DFT results

Compound & System & Functional & Result \\
\hline
4H-CSi & phosphorus–scandium complex (P_C–Sc_Si), 4H polytype, charge +1, spin 1/2, on the quasi-cubic site of C and the quasi-cubic site of Si, about Cs symmetry, nucleus: P with 3 Si at 2.14 to 2.16 Å and 1 Sc at 2.43 Å, part of the defect, 3.32 Å from the atom with the most spin & r2SCAN on HSE06 geometries & net unpaired spin inside the atomic Voronoi polyhedron 0.006 electrons \\
monoclinic HfO₂ & fluorine–niobium complex (F_O–Nb_Hf), charge 0, spin 1, on the O site with 3 Hf at a mean 2.08 Å, about C1 symmetry, nucleus: F with 2 Hf at 2.12 to 2.23 Å and 1 Nb at 2.22 Å, part of the defect, 2.22 Å from the atom with the most spin & HSE06 & net unpaired spin inside the atomic Voronoi polyhedron 0.059 electrons; PAW-sphere p spin population of the atom 0.008 electrons \\